According to r2SCAN + SOC, BaSrZnAs2 [Cmc21] (remark: The undoped crystal's own electrons and holes change the coefficient by 10 μV/K or more up to 10¹⁸ per cm³ at 900 K, and the second set's often at heavier doping and lower temperature too. Those values hang on the gap, and on giving electrons and holes the same relaxation time. r2SCAN usually makes a gap too narrow. HSE06 gives these bands a gap of 1.08 eV) has an intrinsic Seebeck coefficient at 600 K with DOS scattering of -257 μV/K and an intrinsic Seebeck coefficient at 900 K with DOS scattering of -233 μV/K.
At the r2SCAN + SOC level, Sr2SnSe3 [Immm] shows an intrinsic Seebeck coefficient at 900 K with DOS scattering of -614 μV/K.
According to r2SCAN + SOC, Ba8As5F [I-4] (remark: The undoped crystal's own electrons and holes change the coefficient by 10 μV/K or more up to 10¹⁸ per cm³ at 900 K, and the second set's often at heavier doping and lower temperature too. Those values hang on the gap, and on giving electrons and holes the same relaxation time. r2SCAN usually makes a gap too narrow. HSE06 gives these bands a gap of 1.40 eV) has an intrinsic Seebeck coefficient at 600 K with DOS scattering of -762 μV/K and an intrinsic Seebeck coefficient at 900 K with DOS scattering of -552 μV/K.
At the HSE06 + SOC level, Sr6SbP3 [P21/m] shows an intrinsic Seebeck coefficient at 900 K with DOS scattering of -610 μV/K.
At the r2SCAN + SOC level, Ba2SrCaSb2O [Immm] (remark: The undoped crystal's own electrons and holes change the coefficient by 10 μV/K or more up to 10¹⁹ per cm³ at 900 K, and the second set's often at heavier doping and lower temperature too. Those values hang on the gap, and on giving electrons and holes the same relaxation time. r2SCAN usually makes a gap too narrow. HSE06 gives these bands a gap of 0.76 eV) shows an intrinsic Seebeck coefficient at 300 K with DOS scattering of -349 μV/K, an intrinsic Seebeck coefficient at 600 K with DOS scattering of -220 μV/K and an intrinsic Seebeck coefficient at 900 K with DOS scattering of -164 μV/K.
At the r2SCAN + SOC level, BaMgAs2 [Fmm2] (remark: The undoped crystal's own electrons and holes change the coefficient by 10 μV/K or more up to 10²⁰ per cm³ at 300 K, up to 10²¹ at 600 K and up to 10²¹ at 900 K, and the second set's often at heavier doping and lower temperature too. Those values, of which some even have their sign reversed, hang on the gap, and on giving electrons and holes the same relaxation time. r2SCAN usually makes a gap too narrow. HSE06 gives these bands a gap of 0.12 eV) shows an intrinsic Seebeck coefficient at 300 K with DOS scattering of -75 μV/K, an intrinsic Seebeck coefficient at 600 K with DOS scattering of -47 μV/K and an intrinsic Seebeck coefficient at 900 K with DOS scattering of -40 μV/K.
According to r2SCAN + SOC, CdIn4As4Se [R3m] (remark: The undoped crystal's own electrons and holes change the coefficient by 10 μV/K or more up to 10¹⁸ per cm³ at 300 K, up to 10¹⁹ at 600 K and up to 10²⁰ at 900 K, and the second set's often at heavier doping and lower temperature too. Those values, of which some even have their sign reversed, hang on the gap, and on giving electrons and holes the same relaxation time. r2SCAN usually makes a gap too narrow. HSE06 gives these bands a gap of 0.35 eV) has an intrinsic Seebeck coefficient at 300 K with DOS scattering of -98 μV/K, an intrinsic Seebeck coefficient at 600 K with DOS scattering of -55 μV/K and an intrinsic Seebeck coefficient at 900 K with DOS scattering of -46 μV/K.
According to r2SCAN + SOC, B1 LaSb (remark: The undoped crystal's own electrons and holes change the coefficient by 10 μV/K or more up to 10²⁰ per cm³ at 300 K, up to 10²⁰ at 600 K and up to 10²⁰ at 900 K, and the second set's often at heavier doping and lower temperature too. Those values, of which some even have their sign reversed, hang on the overlap, and on giving electrons and holes the same relaxation time. r2SCAN can close a real gap. HSE06 gives these bands no gap) has an intrinsic Seebeck coefficient at 300 K with DOS scattering of -7 μV/K, an intrinsic Seebeck coefficient at 600 K with DOS scattering of -13 μV/K and an intrinsic Seebeck coefficient at 900 K with DOS scattering of -19 μV/K.
According to r2SCAN + SOC, Cd2SnSiP4 [I-4] has an intrinsic Seebeck coefficient at 900 K with DOS scattering of -830 μV/K.
At the r2SCAN + SOC level, Ba3Ag2Te4 [C2/m] shows an intrinsic Seebeck coefficient at 900 K with DOS scattering of -371 μV/K.
According to HSE06 + SOC, LaMgSn2 [I-42m] has an intrinsic Seebeck coefficient at 300 K with DOS scattering of 5 μV/K, an intrinsic Seebeck coefficient at 600 K with DOS scattering of 13 μV/K and an intrinsic Seebeck coefficient at 900 K with DOS scattering of 21 μV/K.
At the r2SCAN + SOC level, K2PdSe2 [Immm] (remark: The undoped crystal's own electrons and holes change the coefficient by 10 μV/K or more up to 10¹⁹ per cm³ at 900 K, and the second set's often at heavier doping and lower temperature too. Those values, of which some even have their sign reversed, hang on the gap, and on giving electrons and holes the same relaxation time. r2SCAN usually makes a gap too narrow. HSE06 gives these bands a gap of 1.62 eV) shows an intrinsic Seebeck coefficient at 600 K with DOS scattering of -847 μV/K and an intrinsic Seebeck coefficient at 900 K with DOS scattering of -592 μV/K.
According to r2SCAN + SOC, HgCd2O3 [Imm2] (remark: The undoped crystal's own electrons and holes change the coefficient by 10 μV/K or more up to 10²⁰ per cm³ at 300 K, up to 10²⁰ at 600 K and up to 10²¹ at 900 K, and the second set's often at heavier doping and lower temperature too. Those values, of which some even have their sign reversed, hang on the gap, and on giving electrons and holes the same relaxation time. r2SCAN usually makes a gap too narrow. HSE06 gives these bands a gap of 0.29 eV) has an intrinsic Seebeck coefficient at 300 K with DOS scattering of -173 μV/K, an intrinsic Seebeck coefficient at 600 K with DOS scattering of -115 μV/K and an intrinsic Seebeck coefficient at 900 K with DOS scattering of -94 μV/K.
According to r2SCAN + SOC, Ba2CaIn2O6 [I4/mmm] has an intrinsic Seebeck coefficient at 900 K with DOS scattering of -816 μV/K.
According to HSE06 + SOC, SrCaGaGeN [P21/m] has an intrinsic Seebeck coefficient at 300 K with DOS scattering of 791 μV/K, an intrinsic Seebeck coefficient at 600 K with DOS scattering of 415 μV/K and an intrinsic Seebeck coefficient at 900 K with DOS scattering of 294 μV/K.
According to HSE06 + SOC, ScInTe3 [Cmc21] has an intrinsic Seebeck coefficient at 600 K with DOS scattering of 545 μV/K and an intrinsic Seebeck coefficient at 900 K with DOS scattering of 333 μV/K.
According to HSE06 + SOC, Mg2SnSiAs4 [I-4] has an intrinsic Seebeck coefficient at 900 K with DOS scattering of -922 μV/K.
At the HSE06 + SOC level, NiSi3P4 [I-42m] shows an intrinsic Seebeck coefficient at 600 K with DOS scattering of 200 μV/K and an intrinsic Seebeck coefficient at 900 K with DOS scattering of 32 μV/K.
According to r2SCAN + SOC, BaIn2 [Imma] (remark: The undoped crystal's own electrons and holes change the coefficient by 10 μV/K or more up to 10²¹ per cm³ at 300 K, up to 10²¹ at 600 K and up to 10²¹ at 900 K, and the second set's often at heavier doping and lower temperature too. Those values hang on the overlap, and on giving electrons and holes the same relaxation time. r2SCAN can close a real gap. HSE06 gives these bands no gap) has an intrinsic Seebeck coefficient at 300 K with DOS scattering of -10 μV/K, an intrinsic Seebeck coefficient at 600 K with DOS scattering of -15 μV/K and an intrinsic Seebeck coefficient at 900 K with DOS scattering of -10 μV/K.
According to r2SCAN + SOC, Ag2CdSiO4 [I-4] (remark: The undoped crystal's own electrons and holes change the coefficient by 10 μV/K or more up to 10¹⁸ per cm³ at 300 K, up to 10¹⁹ at 600 K and up to 10²⁰ at 900 K, and the second set's often at heavier doping and lower temperature too. Those values, of which some even have their sign reversed, hang on the gap, and on giving electrons and holes the same relaxation time. r2SCAN usually makes a gap too narrow. HSE06 gives these bands a gap of 1.24 eV) has an intrinsic Seebeck coefficient at 300 K with DOS scattering of -438 μV/K, an intrinsic Seebeck coefficient at 600 K with DOS scattering of -258 μV/K and an intrinsic Seebeck coefficient at 900 K with DOS scattering of -197 μV/K.
At the r2SCAN + SOC level, PrAuSn [P63mc] (remark: The undoped crystal's own electrons and holes change the coefficient by 10 μV/K or more up to 10²⁰ per cm³ at 300 K, up to 10²⁰ at 600 K and up to 10²⁰ at 900 K, and the second set's often at heavier doping and lower temperature too. Those values, of which some even have their sign reversed, hang on the overlap, and on giving electrons and holes the same relaxation time. r2SCAN can close a real gap. In the DFT code and without spin-orbit coupling, HSE06 gives these bands no gap) shows an intrinsic Seebeck coefficient at 300 K with DOS scattering of 108 μV/K, an intrinsic Seebeck coefficient at 600 K with DOS scattering of 62 μV/K and an intrinsic Seebeck coefficient at 900 K with DOS scattering of 37 μV/K.
At the r2SCAN + SOC level, CuPt2S4 [P2/m] (remark: The undoped crystal's own electrons and holes change the coefficient by 10 μV/K or more up to 10¹⁹ per cm³ at 600 K and up to 10²⁰ at 900 K, and the second set's often at heavier doping and lower temperature too. Those values, of which some even have their sign reversed, hang on the gap, and on giving electrons and holes the same relaxation time. r2SCAN usually makes a gap too narrow. HSE06 gives these bands a gap of 0.98 eV) shows an intrinsic Seebeck coefficient at 300 K with DOS scattering of -452 μV/K, an intrinsic Seebeck coefficient at 600 K with DOS scattering of -185 μV/K and an intrinsic Seebeck coefficient at 900 K with DOS scattering of -113 μV/K.
According to HSE06 + SOC, Hg3BeSe4 [I-42m] has an intrinsic Seebeck coefficient at 600 K with DOS scattering of -593 μV/K and an intrinsic Seebeck coefficient at 900 K with DOS scattering of -384 μV/K.
According to HSE06 + SOC, kesterite-type Cu2ZnSnS4 has an intrinsic Seebeck coefficient at 900 K with DOS scattering of -718 μV/K.
According to HSE06 + SOC, Ba2YInTe5 [Cmc21] has an intrinsic Seebeck coefficient at 600 K with DOS scattering of -776 μV/K and an intrinsic Seebeck coefficient at 900 K with DOS scattering of -560 μV/K.
According to HSE06 + SOC, CuSbS3 [R-3] has an intrinsic Seebeck coefficient at 600 K with DOS scattering of -678 μV/K and an intrinsic Seebeck coefficient at 900 K with DOS scattering of -439 μV/K.
At the r2SCAN + SOC level, La2Ni5C3 [P4/mbm] (remark: The undoped crystal's own electrons and holes change the coefficient by 10 μV/K or more up to 10²¹ per cm³ at 300 K, up to 10²¹ at 600 K and up to 10²¹ at 900 K, and the second set's often at heavier doping and lower temperature too. Those values hang on the overlap, and on giving electrons and holes the same relaxation time. r2SCAN can close a real gap) shows an intrinsic Seebeck coefficient at 300 K with DOS scattering of 15 μV/K, an intrinsic Seebeck coefficient at 600 K with DOS scattering of 8 μV/K and an intrinsic Seebeck coefficient at 900 K with DOS scattering of -14 μV/K.
At the r2SCAN + SOC level, Ag2BeSiTe4 [I-4] shows an intrinsic Seebeck coefficient at 600 K with DOS scattering of 112 μV/K and an intrinsic Seebeck coefficient at 900 K with DOS scattering of 46 μV/K.
At the HSE06 + SOC level, BaTl2 [P63/mmc] shows an intrinsic Seebeck coefficient at 300 K with DOS scattering of 18 μV/K, an intrinsic Seebeck coefficient at 600 K with DOS scattering of 22 μV/K and an intrinsic Seebeck coefficient at 900 K with DOS scattering of 22 μV/K.
According to HSE06 + SOC, Sn3TeSeS [P21/m] has an intrinsic Seebeck coefficient at 300 K with DOS scattering of -654 μV/K, an intrinsic Seebeck coefficient at 600 K with DOS scattering of -426 μV/K and an intrinsic Seebeck coefficient at 900 K with DOS scattering of -311 μV/K.
According to r2SCAN + SOC, YbZn2Sb2 [P-3m1] (remark: The undoped crystal's own electrons and holes change the coefficient by 10 μV/K or more up to 10²¹ per cm³ at 300 K, up to 10²¹ at 600 K and up to 10²¹ at 900 K, and the second set's often at heavier doping and lower temperature too. Those values, of which some even have their sign reversed, hang on the overlap, and on giving electrons and holes the same relaxation time. r2SCAN can close a real gap) has an intrinsic Seebeck coefficient at 300 K with DOS scattering of -99 μV/K, an intrinsic Seebeck coefficient at 600 K with DOS scattering of -77 μV/K and an intrinsic Seebeck coefficient at 900 K with DOS scattering of -60 μV/K.
At the HSE06 + SOC level, AgScS2 [P-3m1] shows an intrinsic Seebeck coefficient at 900 K with DOS scattering of 221 μV/K.